CaY5Se6 in C2/m
functional: PET-OMat-S (machine-learned potential)
remark: without LO-TO splitting
ω_max(Γ): 214 1/cm

Nb6WPt in I4/mmm
functional: DFT-PBEsol
remark: without LO-TO splitting
ω_max(Γ): 245 1/cm

Sr3Au4Cu2 in C2/m
functional: DFT-PBEsol
remark: without LO-TO splitting
ω_max(Γ): 186 1/cm

MgCd4Se5 in I-4
functional: PET-OMat-S (machine-learned potential)
remark: without LO-TO splitting
ω_max(Γ): 263 1/cm

La3AuAg3 in Imm2
functional: MACE-MPA-0 (machine-learned potential)
remark: without LO-TO splitting
ω_max(Γ): 144 1/cm

LaPdAuIn in R3m
functional: DFT-PBEsol
remark: without LO-TO splitting
ω_max(Γ): 162 1/cm

In5Sn6 in C2/m
functional: DFT-r2SCAN
remark: without LO-TO splitting
ω_max(Γ): 141 1/cm

ZrInSn2 in P4/mmm
functional: MACE-MPA-0 (machine-learned potential)
remark: without LO-TO splitting
ω_max(Γ): 173 1/cm